DFT results

Compound  Theory  Remark  Thermochemical reaction threshold ΔE(0 K) [eV]
F-loss channel forming Si(NH₂)⁻ in DEA to gaseous SiF(NH₂)  CCSD(T)//ωB97X-D3(BJ)  not checked against measurements; a ground state's spin is unsure  6.30